monoclinic ZrHf2S2Se4 [C2/m], biaxial ε∥ = -2%, (001) plane | HSE06+D3(BJ) | theoretical smallest direct gap 1.029 eV | energy relative to the unstrained cell 5.580 meV/atom | mean in-plane stress, positive in tension -2.044 GPa
tetragonal ZnCuY2As2O2 [P-4m2], biaxial ε∥ = +2.4%, (110) plane | GGA-PBEsol | lowest optical phonon at the zone centre (negative if imaginary) 46.38 cm⁻¹
tetragonal HfGeAs [P4/nmm] | HISS+SOC | density of states within about 0.2 eV of the Fermi level 0.268 states/eV per atom
trigonal ZrTi2Sr3O9 [P-3m1], biaxial ε∥ = +2.4%, (0001) plane | r²SCAN | lattice constant a 5.766 Å | lattice constant c 6.806 Å | density 5.032 g/cm³ | mean distance to the nearest neighbour 2.143 Å | shortest distance from Ti to its first shell of neighbours 1.962 Å | longest distance from Ti to its first shell of neighbours 1.996 Å
orthorhombic Si3Se4 [Pbam], +0.8% [010] uniaxial strain | GGA-PBEsol (remark: doubtful: it relaxed to a cell whose proportions differ from the given one's by over 8%) | energy relative to the unstrained cell 0.337 meV/atom | uniaxial stress, positive in tension 0.739 GPa
tetragonal RhCaSiN [P4/nmm] | HSE (remark: without LO-TO splitting) | highest zone-center phonon frequency 1007 cm⁻¹
Hf2TiRh [P4/mmm], on the lattice of Hf2ZrRh | r²SCAN | density of states within about 0.2 eV of the Fermi level 1.155 states/eV per atom
β1-Cu3Al [Fm-3m] | AM05 | density of states within about 0.2 eV of the Fermi level 0.265 states/eV per atom | mean Fermi velocity 11.80 10⁵ m/s